We ran SOGGA11 on germanium on the silicon site (5-fold site) in orthorhombic strontium gold zinc silicide Sr2Au4ZnSi3 [No. 21] (1 in 9) (remark: doubtful: it includes the strain energy of another functional's geometry) and found that its substitution energy E_sub is -0.24 eV.
When a neutral gold-on-antimony antisite in hexagonal gold gallium antimonide Au2Ga2Sb [No. 194] (30-atom cell) is calculated with r2SCAN+SOC, the electronic density of states near the Fermi level (within about 0.4 eV) is 0.333 states/eV per atom.
We ran r²SCAN on Sn substituting for Ge (site 2 of 4) in Ta5V5Ge6 [Amm2] (1 in 12) and found that its lattice parameter a is 5.022 Å, its unit-cell edge length b is 12.94 Å, its lattice constant c is 7.535 Å, its average nearest-neighbor distance at the 11-coordinate dopant site is 2.769 Å and its relative change in volume per atom is 1.543 %.
When the cubic intermetallic TiMnIrSn(110) surface [No. 216] (4.4 Å film) is calculated with PBEsol+SOC (remark: doubtful), the net magnetization is 0.73 μB/atom.
We ran r²SCAN on a thin (010)-oriented layer of lanthanum gold arsenide La3Au2As4 (about 8 Å thick (on the ordered crystal's own axes), with Sb for the outermost As) and found that its workfunction is 4.24 eV.
When orthorhombic BaSrCa2Zn2N4 [No. 38] is calculated with r²SCAN, the mean atomic volume is 18.7 A^3/atom.
We ran r2SCAN+rVV10 on cubic intermetallic ZrVMn4 [No. 216] (remark: doubtful) and found that its electronic density of states near the Fermi level (within about 0.4 eV) is 0.795 states/eV per atom, its spin polarization near the Fermi level is 17.84 % and its max. atomic spin moment ms is 2.421 μ_B.
When a neutral Mo-on-Se antisite (site 4 of 4) in TaNb2MoSe8 [Pmm2] (24-atom cell, from the pure elements) is calculated with HSE06 (remark: doubtful: it includes the strain energy of another functional's geometry), the defect formation energy is 4.13 eV.
We ran DD-RSH-CAM on trigonal Hf3S5Te [No. 157] and found that its calculated largest gap near EF is 1.591 eV and its calculated E_LUMO − E_HOMO is 1.591 eV.
When tetragonal intermetallic Ba2CaAu3Sn4 [No. 115] is calculated with HSEsol, the electronic density of states near the Fermi level (within about 0.4 eV) is 0.414 states/eV per atom.
We ran SG4 on tin on the indium site (site 1 of 3) in tetragonal intermetallic Y2PdIn8 [No. 123] (1 in 24) (remark: doubtful: it includes the strain energy of another functional's geometry) and found that its substitution energy E_sub is -0.20 eV.
We ran r²SCAN on a neutral Ge vacancy (site 5 of 13) in SnGe13 [Cm] (42-atom cell, Ge-rich) (remark: doubtful) and found that its defect formation energy is 2.71 eV.
When a neutral radium-on-hafnium antisite in cubic radium hafnium oxide RaHfO3 [No. 221] (35-atom cell, from the pure elements) is calculated with PBEsol, the defect formation energy is 11.32 eV.
We ran SOGGA on Si substituting for Sb in Ti2Ni9Sb [P4/mmm] (1 in 4) and found that its substitution energy E_sub is -1.31 eV.
When a neutral Co-on-Ir antisite (site 1 of 3) in Ir5Co3 [Cmmm] (32-atom cell) is calculated with r2SCAN+rVV10, the electronic density of states near the Fermi level (within about 0.4 eV) is 1.129 states/eV per atom, the spin polarization near the Fermi level is -16.65 %, the total spin moment ms of the cell is 31.64 μ_B and the max. atomic spin moment ms is 2.026 μ_B.
When tetragonal intermetallic ScPdAg [No. 107] is calculated with PBEsol, the electronic density of states near the Fermi level (within about 0.2 eV) is 0.614 states/eV per atom, the mean carrier speed at the Fermi energy is 4.152 10⁵ m/s, the Voigt–Reuss–Hill shear modulus is 37.12 GPa, the modulus of elasticity (Hill average) is 100.9 GPa, the stiffness matrix element C11 is 139.4 GPa and the stiffness matrix element C12 is 122.3 GPa.